Simulation summary

Task: estimate the transition-state theory on rev-vdW-DF2//r2SCAN+rVV10 result for the reaction HfCp2Cl2 → Hf(C5H5)2Cl* + Cl* (HfCp2Cl2 = dichlorobis(cyclopentadienyl)hafnium) at a full inhibitor layer of acetylacetone (enol) (bound by Hacac → C5H7O2* + ½ H2; 2.7 per nm²) on bare W(110) slab (supercell area 1.48 nm², p_gas = 10 Pa) (remark: not checked against measurements; a product has no bond to the surface, and might desorb; other bonds change too; the inhibitors move aside, over an unknown barrier; with estimated vibrations).
Answer: common logarithm of the rate coefficient for the reverse process (per second) at 250 °C 12.4

Q: What does transition-state theory on r2SCAN+rVV10 give for the reaction Mo(C6H6)2 → C12H11Mo* + H* (by C-H scission, on the surface's metal atoms) at a full inhibitor layer of aniline (bound by aniline → C6H6N* + ½ H2; 4.5 per nm²) on bare TiN(100) surface (supercell area 1.78 nm², p_gas = 10 Pa) (remark: not checked against measurements; a spectator ligand has slipped on or left its metal; other bonds change too; with estimated vibrations)?
A: The common logarithm of the rate coefficient for the reverse process (per second) at 250 °C is 12.2.

Q: What does transition-state theory on optB88-vdW//r2SCAN+rVV10 give for the reaction Ti(NMe2)4 → C8H23N4Ti* + H* (by C-H scission; Ti(NMe2)4 = tetrakis(dimethylamido)titanium) at a full inhibitor layer of butanethiol (bound by BuSH → C4H9S* + ½ H2; 5.7 per nm²), less one molecule per cell, on bare Ru(0001) slab (supercell area 1.57 nm², p_gas = 10 Pa) (remark: not checked against measurements; a product has no bond to the surface, and might desorb; an unconfirmed saddle; with estimated vibrations)?
A: The common logarithm of the rate coefficient for the reverse process (per second) at 250 °C is 1.3.

Q: What does transition-state theory on rev-vdW-DF2//r2SCAN+rVV10 give for the reaction O-H* + RuO4 → O-RuO3(OH)* on amorphous HfO2 with 6.7 OH per nm² (1.19 nm² cell, gas at 10 Pa) (remark: this method missed its lab check on sticking probabilities; one patch of a glass that a learned potential made)?
A: The common logarithm of the rate coefficient for the reverse process (per second) at 250 °C is 9.9.